DFT results

Calculations on Co₃IrSb₄Te₄ (space group #146) with SevenNet-0 (machine-learned potential) yield an E_form of -0.3 eV per atom.
With DFT-PBEsol, we obtain for the hafnium tantalum carbide HfTa₂C₃ (space group #71) an E_form of -0.8 eV per atom.
Calculations on BaMgPd₂Ag₂ intermetallic (space group #164) with AM05 yield an E_form of -0.3 eV per atom.
Calculations on TeSO6 (space group R-3) with DFT (LDA) yield an E_form of -1.0 eV per atom.
With DFT-PBEsol, we obtain for Cu2SiTe3 (space group Imm2) an E_form of 0.0 eV per atom.
With DFT-PBEsol, we obtain for W₃Co intermetallic (space group #223) an E_form of 0.1 eV per atom.
With DFT-r2SCAN, we obtain for Pd4Te7Se (space group P3m1) an E_form of -0.3 eV per atom.
Calculations on Ag2Al2STeSe2 (space group C2) with DFT-HSE06 (remark: doubtful: it includes the strain energy of another functional's geometry) yield an E_form of -0.7 eV per atom.
Calculations on Sc₃Pt₂In intermetallic (space group #123) with DFT-HSE06 yield an E_form of -1.1 eV per atom.
With DFT-PBEsol, we obtain for In₄Al₂As₃Sb₃ (space group #156) an E_form of -0.1 eV per atom.
Calculations on the cesium sodium mercury fluoride CsNaHgF₆ (space group #156) with DFT-PBEsol yield an E_form of -1.7 eV per atom.
Calculations on Cu2CdO4 (space group I41/amd) with DFT-r2SCAN yield an E_form of -0.8 eV per atom.
With OFR2, we obtain for ZrVGa intermetallic (space group #129) an E_form of -0.4 eV per atom.
Calculations on Ca3Al2Se6 (space group R3) with PET-OMat-S (machine-learned potential) yield an E_form of -1.3 eV per atom.
With SOGGA, we obtain for the strontium calcium gold antimonide SrCa₃Au₂Sb₂ (space group #115) an E_form of -0.8 eV per atom.
With LAK, we obtain for Cd2ZnSTe2 (space group Imm2) (remark: doubtful: it includes the strain energy of another functional's geometry) an E_form of -0.7 eV per atom.
With DFT-HSE06, we obtain for the hafnium tantalum germanide HfTaGe (space group #46) an E_form of -0.6 eV per atom.
With DFT (LDA), we obtain for Ag2ZnSiS2Se2 (space group Fmm2) an E_form of -0.4 eV per atom.
Calculations on CaIn₄Bi₂ intermetallic (space group #12) with WC yield an E_form of -0.2 eV per atom.
Calculations on Bi₃AsO₄F₄ (space group #1) with SevenNet-0+D3(BJ) (machine-learned potential) yield an E_form of -1.8 eV per atom.
Calculations on TaHfMoRh intermetallic (space group #99) with DFT-r2SCAN yield an E_form of -0.5 eV per atom.
Calculations on NaCd2AlSe3S (space group Cm) with DFT-HSE06 yield an E_form of -1.0 eV per atom.
Calculations on the yttrium indium oxide Y₃InO (space group #221) with MS2 (remark: doubtful: it includes the strain energy of another functional's geometry) yield an E_form of -1.5 eV per atom.
Calculations on the lithium silver fluoride Li₂AgF₃ (space group #71) with DFT-r2SCAN yield an E_form of -2.4 eV per atom.